Simulation summary

formula & symmetry & system & method & result \\
\hline
RbGaP & C2/m & - & SevenNet-l3i5 (machine-learned potential) & volume 27.4 Å3/atom \\
Al₁₂Mo₂Nb & Cm & - & r2SCAN & density of states N(E) averaged over approximately E_F ± 0.4 eV 0.390 states/eV per atom; mixing enthalpy with respect to Cm MoAl₄ and Cm NbAl₄ 17.71 meV/atom \\
Al₄Cu₂Fe(101) slab & I4/mmm & 7.6 Å thick film & WC & density of states N(E) averaged over approximately E_F ± 0.2 eV 0.595 states/eV per atom \\
PS₃Zn & P-1 & - & rVV10 & harmonic average of the effective mass of holes over crystal directions 1.112 mₑ \\
TiNb & P4/mmm & - & r2SCAN & enthalpy of formation 0.09 eV per atom \\
BaIn₄IrRh₂(10-10) slab & R-3m & 5.2 Å thick film & PBEsol & work function φ 3.64 eV \\
Ca2Pt7GaP3 & I-4m2 & - & HSEsol & density of states N(E) averaged over approximately E_F ± 0.4 eV 0.257 states/eV per atom \\
CaFeCoC2 & I-4m2 & Zr substituting for Ca, 1 in 5 & WC & density of states N(E) averaged over approximately E_F ± 0.4 eV 0.434 states/eV per atom \\